Simulation summary

Q: What does rev-vdW-DF2 give for an ordered monolayer of the carboxylic acid C7H6O2 (R-COOH → RCOO* + ½ H2, R = phenyl) on bare Ag(111) (3.47 molecules per nm², 1 per cell) (remark: this kind of calculation missed its lab check; such tilts were far too large)?
A: The polar angle of the tail axis measured from the substrate normal is 22 deg.